Computed values

[DFT-r2SCAN] TcO(PO4) (space group P4/n): formation energy from the elements = -1.86 eV per atom
[DFT-r2SCAN] In2Hf3N4 (space group P-3m1): calculated electronic band gap = 0.00 eV
[DFT-r2SCAN] Er5Pd2Au (space group P4/ncc), species: N2 O2: energy liberated on incorporation of N2 = 8.16 eV per molecule, N2 mass uptake (step 1) = 1.1 %, energy liberated on incorporation of O2 = 13.12 eV per molecule, O2 mass uptake (step 1) = 1.9 %
[DFT-r2SCAN] K2B4N5H (space group P21/c): magnetization M = 0.00 μ_B/atom
[DFT-PBEsol] Nd5NSe4 (space group C2/m) (remark: 4f moments left out): magnetization M = 0.00 μ_B/atom
[DFT-PBEsol] Ti2CN (space group R-3m): volume per atom = 9.6 A^3/atom
[the study of a defect (r²SCAN, along one configuration coordinate)] Zn2Al2Se5 (space group C2), As on Se's site: defect Huang-Rhys factor S = 19.9, room-temperature linewidth of the acceptor emission band = 0.40 eV
[DFT-HSE06] CsMo3Te3 (space group P63/m): calculated electronic band gap = 0.00 eV
[DFT-r2SCAN] Mn4NiBiTe (space group Ima2): mass density = 7.49 g/cm3, cohesion energy = 3.33 eV per atom, DOS(E_F) = 0.203 per eV per atom
[DFT-r2SCAN] Os2TaAl (space group Fm-3m), (110) slab: work function φ = 4.79 eV
[DFT-r2SCAN] LiFe2Ir4Ga (space group P4/mmm): calculated electronic band gap = 0.00 eV
[r²SCAN+rVV10] CsLiGa2Te2Se2 (space group P21/m): calculated smallest direct band-gap energy E_g,dir = 1.42 eV
[DFT-HSE06] MgBe2P2 (space group P-3m1): calculated smallest direct band-gap energy E_g,dir = 3.51 eV
[HSEsol] MgRu(SO4)2 (space group C2/m): calculated electronic band gap = 3.45 eV
[r²SCAN+rVV10] Cs4Cu3AuSi4S12 (space group C2): formation energy from the elements = -0.92 eV per atom
[DFT-r2SCAN] Ca3ReN3 (space group P63/m): volume per atom = 17.1 A^3/atom
[r²SCAN, averaged at 300 K, over all directions] SiC (space group Pbca): average hole effective mass = 0.88 m0 [expt.: SiC (6H, P63mc): hole mass 1 m_e (single overall value)]
[DFT-r2SCAN] V2Mo4N7 (space group P63/mcm): K_0 = 323 GPa
[r²SCAN+D4] bismuthinite (Bi2S3) (space group Pnma): magnetization M = 0.00 μ_B/atom
[DFT-r2SCAN] MnSiN2 (space group Pna21), (110) slab (remark: may be polar): surface energy γ = 2.04 J/m^2
[DFT-r2SCAN] CsInSe (space group Cmcm): K_0 = 22 GPa
[DFT-HSE06] K2CuAsS4 (space group I-4): volume per atom = 25.1 A^3/atom
[DFT-r2SCAN] Co2GeSi3 (space group R-3m): formation energy from the elements = -0.28 eV per atom
[DFT-r2SCAN] L10 MnPd (space group P4/mmm): mass density = 9.12 g/cm3, decomposition energy (negative if stable) = -79 meV/atom, cohesion energy = 4.21 eV per atom, DOS(E_F) = 0.11 per eV per atom
[HSEsol] Ag15HgCd8Ge7BSe32 (space group P1): mass density = 5.88 g/cm3, decomposition energy (negative if stable) = 33 meV/atom
[r²SCAN+rVV10] Li3SbAs2O9 (space group P-3): CB to CB+1 separation ΔE at the CBM k-point = 0.74 eV, minimum VB1–VB2 splitting over states near the VBM = 0.00 eV, smallest principal effective mass of holes = 6.28 m0, largest principal effective mass of holes = 10.78 m0, depth of the highest opposite-spin valence state below the valence band maximum = 0.00 eV, energy separation between the highest and second-highest valence bands at the VBM k-point = 0.09 eV
[DFT-r2SCAN] Mg3Pt2Zn (space group Fd-3m), no spin: mass density = 8.54 g/cm3, cohesion energy = 3.70 eV per atom, DOS(E_F) = 0.314 per eV per atom
[DFT-r2SCAN] BaTa8C8 (space group P-42m), (001) slab: surface energy γ = 0.41 J/m^2
[r²SCANh] Cu15B16HSe31S (space group P1): calculated electronic band gap = 2.30 eV
[DFT-r2SCAN] Th4Os3 (space group I-43d): magnetization M = 0.00 μ_B/atom
[DFT-r2SCAN] NaPt (space group R-3m): magnetization M = 0.00 μ_B/atom
[DFT-r2SCAN] Pt4AgSn5 (space group Cmcm), interstitial H: H binding energy (one added atom) = -0.80 eV, effective volume of one added hydrogen atom = 4.3 Å³, ΔM_tot of the cell on adding one H atom = 0.00 μB